Calculated properties

[DFT-r2SCAN] ZnEuSi (P63/mmc): site magnetic moment (max.) = 6.80 Bohr magnetons, net magnetization = 1.24 T, spin polarization ratio at the Fermi energy (absolute value) = 93 %, lowest energy among non-FM spin configurations, referenced to FM = 37 meV per magnetic atom
[DFT-r2SCAN] Ga4Cr (Pnnm), (210) surface: surface energy σ = 0.72 J m-2